Computed values

Compound, System, Functional, Remark, Result
"wet-etch step in which HF(aq) cleaves the Ga-O bond of Ga(OH)2(H2O)-OIn(OH)2(H2O) (a cluster standing in for IGZO, ITO or another oxide of In, Ga, Zn or Sn)", "3 extra explicit H2O, [etchant] = 1 M, incoming ligand coordinates to the metal first", ωB97M-V/C-PCM//B3LYP-D4, "this method missed its lab check; the change with temperature is unreliable; the metal has fewer neighbors than in many solids, so may react far more easily than its film; the metal may hold too few waters; ωB97M-V's barriers on metals are below measured ones; forms with a further bridge, which can be much lower, were left out", log10 of the reaction rate per bond in 1/s from the Eyring equation at 80 °C with 1 M etchant 8.3
neutral B–O bond hydrolysis in B(OH)2–OB(OH)2 (B2O3 cluster model) in water, "associative route in pure H₂O, 3 explicit waters in addition to the reactants", r²SCAN-D4/SMD//B3LYP-D4, this method missed its lab check; the change with temperature is unreliable, log10 of the reaction rate per bond in 1/s from the Eyring equation for pure water at 80 °C 5.1; log10 of the reaction rate per bond in 1/s from the Eyring equation for pure water at 160 °C 5.0